Computed values

Formula & Symmetry & Method & Remark & Result \\
\hline
monoclinic lithium rhodium niobium oxide Li$_4$RhNbO$_6$ & C2 & DFT-r2SCAN & - & energy above hull 14 meV/atom; cohesive energy 5.15 eV/atom; density 4.88 g/cm³ \\
tetragonal Sc$_5$Mg$_2$Ni$_2$Au intermetallic & P4/mbm & DFT-r2SCAN & - & interband ε2 (0.5 eV) 78; interband ε2 (0.75 eV) 61; interband ε2 (1 eV) 37; interband ε2 (1.25 eV) 23; interband ε2 (1.5 eV) 19; interband ε2 (2 eV) 13 \\
triclinic potassium europium molybdenum oxide KEuMo$_2$O$_8$ & P$\bar{1}$ & DFT-r2SCAN & - & field gradient Vzz (K) 1.25 ×10²¹ V/m²; field gradient's asymmetry (K) 0.36; quadrupole coupling size (K) 1.82 MHz; highest NQR line (K) 0.930 MHz \\
rhombohedral magnesium mercury bromide MgHgBr$_2$ & R$\bar{3}$m & r2SCAN+rVV10 & - & electrons per atom (filled shells, Hg 5d) 10; band centre from the valence band top (filled shells, Hg 5d) -4.77 eV; electrons per atom (filled shells, Br 4p) 5.7; band centre from the valence band top (filled shells, Br 4p) -3.65 eV \\
orthorhombic magnesium cobalt iridium phosphide Mg$_2$CoIrP$_2$ & Ibam & DFT-HSE06 & - & calculated band gap 0.00 eV \\
Ca2Zn2In3 & Cmcm & DFT-r2SCAN & - & formation energy -0.37 eV per atom \\
C6H8O3 & P21/c & DFT-HSE06 & - & calculated band gap 5.27 eV \\
tetragonal Ag$_2$Sn intermetallic & I4/mmm & DFT-r2SCAN & elastically unstable & density 9.29 g/cm³ \\
triclinic sodium silver rhodium fluoride NaAg$_2$RhF$_8$ & P$\bar{1}$ & DFT-r2SCAN & - & nearest neighbours (Rh–F) 1.91 Å; nearest neighbours (Ag–F) 2.16 Å; nearest neighbours (Na–F) 2.16 Å \\
Sc2NiCuC & P4/mmm & DFT-r2SCAN & - & electrons per atom (filled shells, C 2p) 3.6; band centre from the Fermi level (filled shells, C 2p) -3.82 eV \\
monoclinic strontium iron chloride SrFe$_2$Cl$_8$ & C2/c & DFT-HSE06 & - & sizes of the largest moments within atomic spheres (Fe) 3.90 μB; sizes of the largest moments within atomic spheres (Cl) 0.19 μB \\
cubic ZrIr$_2$Zn intermetallic & Fm$\bar{3}$m & DFT-r2SCAN & - & reflectance (450 nm) 48 %; reflectance (550 nm) 44 %; reflectance (633 nm) 63 %; reflectance (650 nm) 64 % \\
RbUReO6 & Imm2 & r2SCAN+U & - & electron mass (along a) 0.27 m_e; electron mass (along c) 1.7 m_e; electron mass (along b) 3.2 m_e \\
tetragonal hafnium cobalt phosphide HfCo$_4$P$_2$ & P4$_2$/mnm & DFT-r2SCAN & - & electrons per atom (filled shells, Hf 5d) 3.3; band centre from the Fermi level (filled shells, Hf 5d) -3.58 eV; electrons per atom (filled shells, Co 3d) 7.9; band centre from the Fermi level (filled shells, Co 3d) -2.41 eV; electrons per atom (filled shells, P 3p) 3.8; band centre from the Fermi level (filled shells, P 3p) -5.73 eV \\
monoclinic Y$_2$IrGa$_2$ intermetallic & C2/m & DFT-r2SCAN & - & electrons per atom (filled shells, Y 4d) 1.9; band centre from the Fermi level (filled shells, Y 4d) -2.07 eV; electrons per atom (filled shells, Ir 5d) 8.0; band centre from the Fermi level (filled shells, Ir 5d) -2.57 eV; electrons per atom (filled shells, Ga 4s) 1.1; band centre from the Fermi level (filled shells, Ga 4s) -6.57 eV \\
monoclinic C$_{10}$H$_{14}$Cl$_6$S$_2$Sb$_2$ & P2$_1$/c & r2SCAN+rVV10 & - & mean Bader charge (Sb) 1.63 e; mean Bader charge (C) -0.05 e; mean Bader charge (H) 0.06 e; mean Bader charge (S) -0.04 e; mean Bader charge (Cl) -0.59 e \\